With LAK, we obtain for PtZnAgSb (F-43m, cubic) (remark: doubtful: it includes the strain energy of another functional's geometry) an enthalpy of formation of 0.11 eV per atom.